When LaPdAuZn (R3m) is calculated with r²SCAN (remark: without LO-TO splitting), the highest zone-center phonon frequency is 178 cm-1.